[transition-state theory on RPBE//r²SCAN+rVV10] otherwise Cl-covered Ge(001)-2×1, reaction BCl3(g) → BCl2* + Cl* (dissociative adsorption) at the two atoms of one dimer (bare Ge and bare Ge), 2.56 nm² cell (remark: r2SCAN+rVV10 missed its lab check on barriers; a barrierless path may exist): log10 of the rate of crossing the barrier in s⁻¹ (from the gas at 1 Torr, per free site, 300 °C) = -3.9, log10 of the rate of crossing the barrier in s⁻¹ (from the gas at 1 Torr, per free site, 400 °C) = -3.1, log10 of the rate of crossing the barrier in s⁻¹ (from the gas at 1 Torr, per free site, 500 °C) = -2.5
[transition-state theory on r²SCAN+rVV10] Si(111), with one H on each top Si atom, etch step (*Si)3Si(OCH3) + HCl(g) → (*Si)2SiCl(OCH3) + *SiH (HCl breaking the Si-Si back bond), 1.15 nm² cell (remark: this method missed its lab check on barriers): log10 of the rate of crossing the barrier in s⁻¹ (from the gas at 1 Torr, per free site, 25 °C) = -21.1, log10 of the rate of crossing the barrier in s⁻¹ (from the gas at 1 Torr, per free site, 250 °C) = -10.8, log10 of the rate of crossing the barrier in s⁻¹ (from the gas at 1 Torr, per free site, 600 °C) = -5.2, log10 of the rate constant of crossing the barrier in s⁻¹ (from the adsorbed state, 25 °C) = -16.7, log10 of the rate constant of crossing the barrier in s⁻¹ (from the adsorbed state, 250 °C) = -4.2, log10 of the rate constant of crossing the barrier in s⁻¹ (from the adsorbed state, 600 °C) = 2.5
[transition-state theory on HSE06-D3(BJ)//r²SCAN+rVV10] (101) surface of α-cristobalite SiO2 with 4.9 Q³ silanols per nm², reaction O-SiH2(NHtBu)* + H2O2 → O-SiH(NHtBu)(OH)* + H2O (oxidant's insertion; following O-H* + SiH2(NHtBu)2 → O-SiH2(NHtBu)* + tBuNH2; the grafted Si is bonded to one O of the surface), in-plane supercell area of 1.63 nm² (remark: not checked against measurements): log10 of the rate of crossing the barrier in s⁻¹ (from the gas at 1 Torr, per free site, 100 °C) = -10.7, log10 of the rate of crossing the barrier in s⁻¹ (from the gas at 1 Torr, per free site, 200 °C) = -8.3, log10 of the rate of crossing the barrier in s⁻¹ (from the gas at 1 Torr, per free site, 300 °C) = -6.6, log10 of the rate of crossing the barrier in s⁻¹ (from the gas at 1 Torr, per free site, 400 °C) = -5.4, log10 of the rate constant of crossing the barrier in s⁻¹ (from the adsorbed state, 100 °C) = -9.0, log10 of the rate constant of crossing the barrier in s⁻¹ (from the adsorbed state, 200 °C) = -4.6
[transition-state theory on r²SCAN+rVV10] amorphous Si3N4 with surface concentrations [F] = 4.3 nm⁻² and [NH] = 4.3 nm⁻², etch step (*N)2(*NH)SiF + H2O(g) → (*N)2SiF(OH)···*NH2 (H2O adding across the Si-N back bond (to *NH)), the Si of the starting SiFN₃ unit, with bonds of 1.59 Å to F and 1.69, 1.80, 1.84 Å to N, 1.16 nm² cell (remark: this method missed its lab check on barriers; its edge-sharing tetrahedra may be unusually reactive; one patch of a glass that a learned potential made; one site of one small amorphous model; the surface is metastable, as it has a lower form): log10 of the rate of crossing the barrier in s⁻¹ (from the gas at 1 Torr, per free site, 25 °C) = -19.8, log10 of the rate of crossing the barrier in s⁻¹ (from the gas at 1 Torr, per free site, 250 °C) = -10.6, log10 of the rate of crossing the barrier in s⁻¹ (from the gas at 1 Torr, per free site, 600 °C) = -5.6, log10 of the rate constant of crossing the barrier in s⁻¹ (from the adsorbed state, 25 °C) = -19.0, log10 of the rate constant of crossing the barrier in s⁻¹ (from the adsorbed state, 250 °C) = -5.7, log10 of the rate constant of crossing the barrier in s⁻¹ (from the adsorbed state, 600 °C) = 1.4